First-principles data

intermediate local minimum on the potential energy surface for the gas-phase addition WO2Cl2 + NH3 → W(NH2O)(OH)Cl2, singlet, whose only reacting bonds are the old H-N and the new N-O
functional: ωB97X-D3(BJ)
ΔS(298 K, 1 bar) relative to separated reactants: -134.8 J/(mol K)
overall charge on the first reactant's atoms by Hirshfeld (stockholder) partitioning: -0.60 e

intermediate of the gas-phase reaction HN(CH3)2 + SiCl(OSiH3)3 → HCl + Si(OSiH3)3(N(CH3)2), singlet, whose only reacting bonds are the old H-N and the new Si-N; second reactant: a molecular model of a chloride; surface modeled: silica
functional: ωB97X-D3(BJ)
ΔS(298 K, 1 bar) relative to separated reactants: -206.6 J/(mol K)
overall charge on the first reactant's atoms by Hirshfeld (stockholder) partitioning: 0.38 e

product complex (PC) for the ligand exchange Pt(CH2CHCH2)2(g) + Al(CH3)3(g) → Pt(CH2CHCH2)(CH3)(g) + Al(CH2CHCH2)(CH3)2(g), singlet state
functional: ωB97X-D3(BJ)
ΔS(298 K, 1 bar) relative to separated reactants: -188.3 J/(mol K)
additional inter-reactant Pt–Al bond distance: 2.57 Å
Mayer bond order for the additional inter-reactant Pt-Al bond: 0.41
overall charge on the first reactant's atoms by Hirshfeld (stockholder) partitioning: 0.21 e

product complex of the gas-phase abstraction MoH2Cp2 + H → MoHCp2 + H2, 2S+1 = 2
functional: ωB97X-D3(BJ)
ΔS(298 K, 1 bar) relative to separated reactants: -45.3 J/(mol K)
overall charge on the first reactant's atoms by Hirshfeld (stockholder) partitioning: 0.00 e
total spin population on the atoms of the first reactant: 1.00

pre-reactive complex for the oxidative addition reaction Rh(CH2CHCH2)(CO) + HCl → RhH(CH2CHCH2)Cl(CO) in the gas phase, singlet state
functional: ωB97X-D3(BJ)
ΔS(298 K, 1 bar) relative to separated reactants: -129.2 J/(mol K)
overall charge on the first reactant's atoms by Hirshfeld (stockholder) partitioning: -0.17 e

reactant complex of the gas-phase reaction Al(CH3CH(CH3)O)(CH3)2 + Si(OH)(OSiH3)3 → Al(CH3CH(CH3)O)(CH3)(OH) + Si(CH3)(OSiH3)3, singlet; second reactant: a molecular model of a lone silanol; surface modeled: silica
functional: ωB97X-D3(BJ)
ΔS(298 K, 1 bar) relative to separated reactants: -253.2 J/(mol K)
additional inter-reactant Al–O bond distance: 1.96 Å
Mayer bond order for the additional inter-reactant Al-O bond: 0.46
overall charge on the first reactant's atoms by Hirshfeld (stockholder) partitioning: -0.14 e

reactant complex of the gas-phase ligand exchange Ir(MeCp)(chd) + AlCl3 → Ir(chd)Cl + Al(MeCp)Cl2, singlet; chd: 1,3-cyclohexadiene
functional: ωB97X-D3(BJ)
ΔS(298 K, 1 bar) relative to separated reactants: -172.7 J/(mol K)
overall charge on the first reactant's atoms by Hirshfeld (stockholder) partitioning: 0.34 e

pre-reactive complex for the silylation reaction RhCl(CO)2 + SiH4 → Rh(SiH3)(CO)2 + HCl in the gas phase, singlet state
functional: ωB97X-D3(BJ)
ΔS(298 K, 1 bar) relative to separated reactants: -135.9 J/(mol K)
additional inter-reactant Rh–H bond distance: 1.62 Å
Mayer bond order for the additional inter-reactant Rh-H bond: 0.55
overall charge on the first reactant's atoms by Hirshfeld (stockholder) partitioning: 0.02 e